Calculated properties

- hydroxyl-terminated wurtzite ZnO(0001) with bridging OH at a surface density of 5.6 nm⁻², surface Zn atom (bonded to 3 O; 1.4 Å below the adsorbate-free surface's top heavy atom) beside intact adsorbed SiH4, at a coverage of 0.92/nm²: r2SCAN on r2SCAN+rVV10 geometries (remark: the slab has an unscreened polarization field; at best metastable, as a reacted form is lower; a bond of the surface opens) Bader atomic charge q(Zn) in the electronic ground state 1.21 e, Bader charge on core-ionised Zn, counting the hole's positive charge 1.77 e
- Ge(100)-(2×1) with every dimer capped by one SH and one H, the SH groups aligned on one side of the row, Zn atom (in C2H5Zn; bonded to C, and to 2 S of the surface) of the adsorbed product of the step S-H* + ZnEt2 → S-ZnEt* + C2H6, at a coverage of 0.78/nm²: r2SCAN on r2SCAN+rVV10 geometries (remark: the product may have lower forms) Bader atomic charge q(Zn) in the electronic ground state 0.81 e, Bader charge on core-ionised Zn, counting the hole's positive charge 1.30 e, adsorbate's uptake of Bader electrons in response to core ionisation (overstates the charge transfer) 0.35